Computed values

| compound | symmetry | method | result |
|---|---|---|---|
| PtPd3Ni4 | I4/mmm | PET-OMat-S (machine-learned potential) | Voigt–Reuss–Hill shear modulus 70.58 GPa; VRH-averaged elastic modulus E 187.8 GPa; elastic modulus C11 253.5 GPa; elastic modulus C12 145.6 GPa; elastic modulus C13 160.1 GPa; elastic modulus C33 225.1 GPa |
| Cu2CdGeS3Te | Cm | DFT-PBEsol | Voigt–Reuss–Hill shear modulus 26.32 GPa; VRH-averaged elastic modulus E 70.29 GPa; isotropic Poisson ratio (VRH) 0.336; aggregate compressional wave velocity VP 4.507 km s⁻¹; transverse sound velocity vt of the polycrystalline aggregate 2.242 km s⁻¹ |
| K2AgAuZrTe4 | C222 | hybrid DFT (HSE06) | Voigt–Reuss–Hill shear modulus 6.04 GPa; VRH-averaged elastic modulus E 16.46 GPa; excess enthalpy over a mechanical mixture of C222 K2Ag2ZrTe4 and C222 K2Au2ZrTe4 0.617 meV per atom; isotropic Poisson ratio (VRH) 0.363; aggregate compressional wave velocity VP 2.291 km s⁻¹; transverse sound velocity vt of the polycrystalline aggregate 1.064 km s⁻¹ |
| NbW4 | C2/m | PET-OMat-S (machine-learned potential) | Voigt–Reuss–Hill shear modulus 112.4 GPa; VRH-averaged elastic modulus E 296.0 GPa; isotropic Poisson ratio (VRH) 0.317; aggregate compressional wave velocity VP 5.016 km s⁻¹; transverse sound velocity vt of the polycrystalline aggregate 2.598 km s⁻¹; elastic Debye temperature θD 340.0 K |
| SbTeBr | P3m1 | r²SCAN+D3(BJ) | Voigt–Reuss–Hill shear modulus 13.76 GPa; VRH-averaged elastic modulus E 34.47 GPa; elastic modulus C11 58.31 GPa; elastic modulus C12 15.79 GPa; elastic modulus C13 11.98 GPa; elastic modulus C33 27.72 GPa |
| La6MoO12 | R-3 | DFT-PBEsol | Voigt–Reuss–Hill shear modulus 53.84 GPa; VRH-averaged elastic modulus E 142.2 GPa; elastic modulus C11 205.2 GPa; elastic modulus C12 107.3 GPa |
| Pt7Ag5 | C2/m | MACE-MPA-0 (machine-learned potential) | Voigt–Reuss–Hill shear modulus 51.68 GPa; VRH-averaged elastic modulus E 140.8 GPa; isotropic Poisson ratio (VRH) 0.362; aggregate compressional wave velocity VP 3.840 km s⁻¹; transverse sound velocity vt of the polycrystalline aggregate 1.785 km s⁻¹; elastic Debye temperature θD 236.3 K |
| Cs2BaCd2O4 | C2/m | SevenNet-l3i5 (machine-learned potential) | Voigt–Reuss–Hill shear modulus 16.17 GPa; VRH-averaged elastic modulus E 41.98 GPa; isotropic Poisson ratio (VRH) 0.298; aggregate compressional wave velocity VP 3.250 km s⁻¹; transverse sound velocity vt of the polycrystalline aggregate 1.744 km s⁻¹; elastic Debye temperature θD 200.9 K |
| Zn4STe3 | Cm | DFT-PBEsol | Voigt–Reuss–Hill shear modulus 25.93 GPa; VRH-averaged elastic modulus E 67.24 GPa; isotropic Poisson ratio (VRH) 0.296 |
| BaMgAu2Zn2 | P-3m1 | PET-OMAD-S (machine-learned potential) | Voigt–Reuss–Hill shear modulus 22.89 GPa; VRH-averaged elastic modulus E 60.86 GPa; elastic modulus C11 111.8 GPa; elastic modulus C12 62.11 GPa; elastic modulus C13 32.60 GPa; elastic modulus C33 77.45 GPa |
| Fe12ZnInGe2 | I4/mmm | SevenNet-l3i5 (machine-learned potential) | Voigt–Reuss–Hill shear modulus 47.36 GPa; VRH-averaged elastic modulus E 130.7 GPa; largest normal-mode wavenumber at the simulation cell's Brillouin-zone center 274.9 cm⁻¹; excess enthalpy over a mechanical mixture of P4/mmm Fe6ZnGe and P4/mmm Fe6InGe 10.39 meV per atom; isotropic Poisson ratio (VRH) 0.379; aggregate compressional wave velocity VP 5.438 km s⁻¹ |
| Co3Ag3Cu | R3m | PET-OMat-S (machine-learned potential) | Voigt–Reuss–Hill shear modulus 42.16 GPa; VRH-averaged elastic modulus E 113.8 GPa; elastic modulus C11 210.7 GPa; elastic modulus C12 104.0 GPa; elastic modulus C13 77.95 GPa; elastic modulus C33 197.2 GPa |
| NbCl3Br | C2/m | HSE06+D3 | Voigt–Reuss–Hill shear modulus 6.44 GPa; VRH-averaged elastic modulus E 16.52 GPa; isotropic Poisson ratio (VRH) 0.283 |
| Co4Pt | I4/m | MEAM (force field) | Voigt–Reuss–Hill shear modulus 69.19 GPa; VRH-averaged elastic modulus E 186.5 GPa; elastic modulus C11 291.2 GPa; elastic modulus C12 156.4 GPa; elastic modulus C13 166.9 GPa; elastic modulus C33 273.7 GPa |
| CoAl5 | P-3m1 | MACE-MPA-0 (machine-learned potential) | Voigt–Reuss–Hill shear modulus 34.17 GPa; VRH-averaged elastic modulus E 91.10 GPa; elastic modulus C11 135.9 GPa; elastic modulus C12 72.76 GPa; elastic modulus C13 62.23 GPa; elastic modulus C33 153.1 GPa |
| Cu3AuAg6 | C2 | MACE-MPA-0 (machine-learned potential) | Voigt–Reuss–Hill shear modulus 26.65 GPa; VRH-averaged elastic modulus E 73.22 GPa; largest normal-mode wavenumber at the simulation cell's Brillouin-zone center 175.2 cm⁻¹; isotropic Poisson ratio (VRH) 0.373; aggregate compressional wave velocity VP 3.545 km s⁻¹; transverse sound velocity vt of the polycrystalline aggregate 1.593 km s⁻¹ |